crystal & symmetry & functional & result \\
\hline
Zr$_3$Ni$_3$Sb$_4$ & I$\bar{4}$3d, cubic & DFT-r2SCAN & average on-site harmonic force constant for zirconium 110 N/m; average on-site harmonic force constant for nickel 148 N/m; average on-site harmonic force constant for antimony 164 N/m \\
YPS4 & P-1 & r²SCAN+rVV10 & average on-site harmonic force constant for yttrium 134 N/m; average on-site harmonic force constant for phosphorus 383 N/m; average on-site harmonic force constant for sulfur 156 N/m \\
Zn$_2$GeSiAs$_4$ & I$\bar{4}$2m, tetragonal & DFT-r2SCAN & average on-site harmonic force constant for zinc 120 N/m; average on-site harmonic force constant for germanium 169 N/m; average on-site harmonic force constant for silicon 190 N/m; average on-site harmonic force constant for arsenic 174 N/m \\
Hg2Sb2O7 & Fd-3m & DFT-r2SCAN & average on-site harmonic force constant for mercury 118 N/m; average on-site harmonic force constant for antimony 558 N/m; average on-site harmonic force constant for oxygen 215 N/m \\
K4PbO4 & P-1 & DFT-r2SCAN & average on-site harmonic force constant for potassium 45 N/m; average on-site harmonic force constant for lead 360 N/m; average on-site harmonic force constant for oxygen 115 N/m \\
LaZrSbO$_6$ & P312, trigonal & DFT-r2SCAN & average on-site harmonic force constant for lanthanum 142 N/m; average on-site harmonic force constant for zirconium 359 N/m; average on-site harmonic force constant for antimony 583 N/m; average on-site harmonic force constant for oxygen 197 N/m \\
sodium iodide & Fm$\bar{3}$m, cubic & r²SCAN+rVV10 & average on-site harmonic force constant for sodium 24 N/m; average on-site harmonic force constant for iodine 34 N/m \\
TaNSe & R-3m & r²SCAN+rVV10 & average on-site harmonic force constant for tantalum 325 N/m; average on-site harmonic force constant for nitrogen 267 N/m; average on-site harmonic force constant for selenium 149 N/m \\
Ir$_6$Sn$_5$B$_2$ & P$\bar{6}$2m, hexagonal & DFT-r2SCAN & average on-site harmonic force constant for iridium 218 N/m; average on-site harmonic force constant for tin 148 N/m; average on-site harmonic force constant for boron 181 N/m \\
tetragonal Rb2TeBr6 & I4/m & r²SCAN+rVV10 & average on-site harmonic force constant for rubidium 16 N/m; average on-site harmonic force constant for tellurium 184 N/m; average on-site harmonic force constant for bromine 48 N/m \\
Li$_4$PbSnO$_6$ & C2, monoclinic & DFT-r2SCAN & average on-site harmonic force constant for lithium 38 N/m; average on-site harmonic force constant for lead 396 N/m; average on-site harmonic force constant for tin 442 N/m; average on-site harmonic force constant for oxygen 166 N/m \\
BaCa$_2$Y$_6$O$_{12}$ & P$\bar{6}$, hexagonal & DFT-r2SCAN & average on-site harmonic force constant for barium 95 N/m; average on-site harmonic force constant for calcium 108 N/m; average on-site harmonic force constant for yttrium 250 N/m; average on-site harmonic force constant for oxygen 144 N/m \\